Calculated properties

According to PBEsol on rescaled r²SCAN geometries, the F-H pair (F off-centre on a vacant Mo site and interstitial H) in molybdenum (Im-3m) (supercell of 108 sites, d(F–H) = 2.66 Å, 2 host neighbors in common, CN(F–Mo) = 5, CN(H–Mo) = 4) (remark: not checked against measurements; may include binding to the vacancy beside F; the interaction reaches far, so further shells and periodic images may matter) has a binding energy E_b (positive values indicate an attractive interaction) of 0.084 eV.
At the r²SCAN+rVV10 level, the ligand transfer F* + AlCl(CH3)2 → Cl* + AlF(CH3)2, which hands Cl to a top Hf atom (originally bonded to 6 F) on HfF4(-111) (1.78 nm² cell) (remark: not checked against measurements) shows an energy of the most stable bound configuration located relative to reactants at infinite separation of -1.85 eV and a ΔE from the most strongly bound state found to the isolated products of 1.84 eV.
According to PBEsol on r²SCAN geometries, substitutional Y on the Si site in niobium disilicide (P6222) (element-rich limits at μ_i = μ_i(pure element) or where a vacancy formation energy reaches zero, other compounds neglected) (remark: not checked against measurements) has a defect formation energy of dissolved Y, Nb-rich chemical potentials, bulk Y reference of 1.98 eV and a defect formation energy of dissolved Y, Si-rich chemical potentials, bulk Y reference of 2.97 eV.
According to CCSD(T)//ωB97X-D3(BJ), the gas-phase dissociative ionization e⁻ + GaCpMe2 → GaCpMe + CH3⁺ + 2 e⁻ (remark: not checked against measurements) has a thermochemical threshold at 0 K of 12.96 eV.
At the RPBE//r²SCAN+rVV10 level, the reaction Br* + H* → HBr (ligand's removal by adsorbed hydrogen; following HBr → Br* + H*) on unpassivated Pt(111) surface (periodic surface cell, 1.07 nm²) (remark: not checked against measurements; its electronic state is in doubt; the products lie above the transition state; the saddle covers only part of the step; the saddle may be that of another motion) shows a forward reaction barrier, E_a,fwd of 0.16 eV and an overall kinetic barrier for reaction and desorption (largest cumulative climb between any state and a later one) of 0.68 eV.
At the HSE06 on r²SCAN geometries level, an H that isn't a hydroxyl's at an O vacancy holding one H (charge 0; with one electron trapped on metals) in amorphous InZnO_x (In/Zn = 1/5) (remark: not checked against measurements; a learned potential made the glass; such forms are almost never the stable ones; most sites may ionize in a larger cell; some sites aren't minima in HSE06; some sites have a separate and much higher structure than the next lower charge's) shows an average isotropic ¹H hyperfine coupling constant over 9 sites of 56 MHz, a min a_iso(¹H) over 9 sites of 2.0 MHz, an A_iso(¹H) (maximum of 9 sites) of 126 MHz and a 1σ(A_iso) for ¹H over 9 sites of 42 MHz.
At the r²SCAN+rVV10 level, the band of the C-H stretch of CH bonded to two C and Hf (5 modes per cell) at the reacting site after the step HfCp(NMe2)3 → Hf(C5H5)(NMe2)2* + NMe2* on pristine Si(100) in the p(2×2) asymmetric-dimer structure (supercell cross-section 1.2 nm²) (remark: the product may have lower forms) shows an average length of the bonds undergoing the stretching vibration of 1.083 angstrom and a Cartesian interatomic force constant along the bond of 33.2 eV/Å².
At the HSE06 ΔSCF on r²SCAN geometries level, an In atom (neighbours O at 2.09, 2.19, 2.21, 2.22 and 2.29 Å; H at 1.87 Å; nearest metal In at 3.02 Å; 1.87 Å from the defect) at an O vacancy with one H 2.6 Å away (charge -1; as H on metal; the missing O was bonded to 4 In; the metals nearest to the vacant site are In at 1.8 Å, In at 2.1 Å, In at 2.3 Å, In at 3.0 Å and In at 3.9 Å) in In2O3 in the amorphous state (remark: not checked against measurements; a learned potential made the glass; it may ionize in a larger cell; metals trap two of the electrons, and in HSE06 such forms are almost never as stable as charge +1; without the cell's charged background, about 0.2 eV higher per unit of positive charge) shows an In 3d BE shift vs. mean In BE of the defect-free film of -0.28 eV.
According to r²SCAN+rVV10, the reaction SiH3Cl(g) → SiH3* + Cl* (dissociative adsorption; SiH3 goes to the Ge atom and Cl to the Sn atom) at the two atoms of one dimer (bare Ge and bare Sn) on otherwise hydrogen-terminated Ge(001) 2x1 surface (periodic surface cell, 2.56 nm²) (remark: not checked against measurements) has an energy of adsorption before reaction, with negative values for bound states of -0.49 eV and a product energy referenced to the separated reactants of -1.48 eV.
At the binary-encounter-Bethe (BEB) theory on Hartree-Fock orbitals with an ωB97M-V threshold level, gaseous RhCp(NCMe) (name: (acetonitrile)(cyclopentadienyl)rhodium) (remark: not checked against measurements) shows a k_ion (Maxwellian electrons, k_BT = 2 eV) of 8.6e-16 m³/s, a k_ion (Maxwellian electrons, k_BT = 3 eV) of 5.4e-15 m³/s, a k_ion (Maxwellian electrons, k_BT = 5 eV) of 3.1e-14 m³/s and a k_ion (Maxwellian electrons, k_BT = 10 eV) of 1.5e-13 m³/s.
At the r²SCAN ΔSCF on r²SCAN+rVV10 geometries level, a surface Ir atom (bonded to O and 9 Ir, and to In of the adsorbate; 1.2 Å below the adsorbate-free surface's top heavy atom; one of 3 alike) beside intact adsorbed InCl3 on p(2×2)-O/Ir(111) (0.25 ML, fcc hollow) (θ = 0.98 nm⁻²) (remark: its lab check passed, but had no case like this; partly dissociated, with a bond stretched by over 18%) shows a BE(Ir 4f7/2) relative to the Fermi edge with single-line experimental calibration of 60.63 eV, an Ir 4f7/2 binding energy shift relative to the substrate peak of -0.18 eV, an initial-state part of BE(Ir 4f7/2) − BE(substrate Ir 4f7/2) of -0.23 eV and a screening component of the substrate-referenced iridium 4f7/2 binding-energy shift of 0.05 eV.
According to optB88-vdW//rev-vdW-DF2, Co/Si-terminated CoSi2(110) with adsorbed SiFI (remark: the same calculation in rev-vdW-DF2 missed its lab check) has a formation energy w.r.t. HF(g) + SiH4(g) + HI(g) + H2(g) of -2.88 eV.